compound, case, method, bilayer binding energy [J m-2]
nickel dioxide (NiO2), "sheet, two layers, turned 180°, O over O", rVV10, 0.276
PbZnSeTe, "sheet, two layers, turned 180°, Se over Te", LDA, 0.100